Computed values

Crystal  Case  Method  Remark  Solute binding energy relative to a substitutional site in bulk Ru, negative if bound [eV]
Cu at the (11-23)[1-100] symmetric tilt grain boundary of hcp Ru  X_Ru substitutional at the GB, distance to GB plane 0.6 Å, one X atom per 0.83 nm²  r2SCAN  this method missed its lab check  -0.59